First-principles data

r2SCAN+SOC run on Rh4Zn2SnSi [P4/mmm] finished: density of states within about 0.4 eV of the Fermi energy = 0.309 states/eV per atom
rev-vdW-DF2 run on LaMg2Pd2 [I4/mmm] finished: density of states within about 0.4 eV of the Fermi energy = 0.509 states/eV per atom
DFT (r2SCAN) run on Cd3Mg2Se2Te3 [Imm2], (100) face, 8.9 Å thick film (remark: doubtful: the cells may differ in a second way, such as a distortion that only some of them made, so their differences needn't come from the stated change) finished: calculated Eg = 2.00 eV
hybrid DFT (HSE06) run on Ta8W [I4/mmm], (100) face, 9.8 Å thick film finished: density of states within about 0.2 eV of the Fermi energy = 0.697 states/eV per atom
DFT-LDA run on Be3CdS7Zn3 [R3m] finished: calculated widest DOS gap near the Fermi level EF = 1.736 eV, calculated HOMO-LUMO gap = 1.736 eV
MACE-MPA-0 (machine-learned potential) run on AlZn3 [P4/mmm], neutral antisite zinc on the aluminum sublattice (Zn_Al), 32-atom host supercell, Al-rich regime finished: energy of formation = -0.08 eV
HISS run on MnNi2Zn [Fm-3m] finished: calculated Eg = 0.00 eV
DFT (r2SCAN) run on BaGePd2 [R-3m], (11-20) face, 4.4 Å thick film finished: average nearest-neighbor distance = 2.655 angstrom, film thickness measured between the outermost atomic centers = 2.372 angstrom, shortest interatomic distance = 2.436 angstrom
r2SCAN+rVV10 run on At2Cd [R-3m], free-standing 2D crystal, 2L finished: energy of cleavage = 0.24 J m⁻²
DFT (PBEsol) run on Fe6PdPt [P4/mmm] finished: lattice parameter along the a axis = 3.671 angstrom, c-axis lattice parameter = 7.356 angstrom
DFT-LDA run on C2PbSi7 [Cm] finished: density of states within about 0.4 eV of the Fermi energy = 0.092 states/eV per atom
DFT (r2SCAN) run on Co3Fe2Pt [P-3m1], neutral cobalt vacancy (V_Co) (11-fold site), 36-atom supercell, elemental reference states finished: energy of formation = 1.20 eV
DFT (r2SCAN) run on Ag5Al [Pmmn], aluminum-site germanium (Ge_Al), 1 out of 4 finished: density of states within about 0.4 eV of the Fermi energy = 0.280 states/eV per atom
DFT (PBEsol) run on Fe6GaSi [P4/mmm] finished: lattice parameter along the a axis = 3.954 angstrom, c-axis lattice parameter = 5.614 angstrom
DFT (PBEsol) run on Ni6Pd [R-3m], nickel-site cobalt (Co_Ni) (site 2 of 3), 16.7% Co substitution finished: lattice parameter along the a axis = 2.518 angstrom, c-axis lattice parameter = 42.57 angstrom, average nearest-neighbor distance at the 12-coordinate dopant site = 2.476 angstrom, volume change per atom = 0.030 %
DFT (r2SCAN) run on IrNb4Pd3Si4 [Pm], silicon-site germanium (Ge_Si) (site 4 of 4), 1 out of 8 finished: density of states within about 0.4 eV of the Fermi energy = 0.500 states/eV per atom
DFT (PBEsol) run on HfO10VW2 [Cm] finished: net magnetization = 0.04 μB/atom
hybrid DFT (HSE06) run on Zn5SSe2Te2 [I-4m2] finished: calculated Eg = 1.99 eV
mBEEF run on YMoN3 [P21/m], (110) surface, 6.0 Å film finished: ionization potential = 5.78 eV
DFT (r2SCAN) run on CaSn2 [R-3m], (11-20) face, 4.4 Å thick film finished: E_surf = 0.69 J m⁻²
DFT (PBEsol) run on tavorite-type FLiO4PV finished: density of states within about 0.4 eV of the Fermi energy = 0.391 states/eV per atom, spin polarization near the Fermi level = 100 %, largest single-site spin moment (m_max) = 1.645 Bohr magnetons
HISS run on ScAlO3 perovskite [Pnma], Ba substituting for Sc, 1 in 8 finished: calculated widest DOS gap near the Fermi level EF = 5.744 eV, calculated HOMO-LUMO gap = 0.769 eV, M_tot per cell = 1 Bohr magnetons, largest single-site spin moment (m_max) = 0.319 Bohr magnetons
HISS run on In3S6Sc [P2_1/m], (010) face, 3.8 Å thick film finished: calculated Eg = 3.06 eV
SevenNet-l3i5 (machine-learned potential) run on AuSbTa6 [P-4m2] finished: bulk modulus B = 190 GPa
DFT (r2SCAN) run on LaCo2Ga5 [Immm], (010) surface, 10.2 Å film finished: E_surf = 1.37 J m⁻²
v2-sregTM run on LaAu2ZnAl2 [P-3m1] finished: density of states within about 0.2 eV of the Fermi energy = 0.504 states/eV per atom
DFT-LDA run on O5RuW [Pmma] finished: density of states within about 0.4 eV of the Fermi energy = 0.253 states/eV per atom
TPSS run on Mg5GaSn [P4/mmm], In substituting for Ga, 1 in 8 (remark: doubtful: it includes the strain energy of another functional's geometry) finished: substitutional energy = 0.45 eV
HSE12s run on scheelite-type F4LiSc, (001) face, 12.5 Å thick film finished: ionization potential = 11.40 eV
DFT (r2SCAN) run on C5GeSi6 [C222], neutral carbon self-interstitial (C_i), 72 atoms per supercell finished: maximum host-atom displacement = 1.561 angstrom
hybrid DFT (HSE06) run on cubic CaZrF6 [Fm-3m], (001) surface, 4.3 Å film finished: conduction band minimum below the vacuum level = 2.26 eV
hybrid DFT (HSE06) run on CaO4W [C2/c], calcium-site zirconium (Zr_Ca), 1 out of 4 (remark: doubtful: it includes the strain energy of another functional's geometry) finished: substitutional energy = 2.00 eV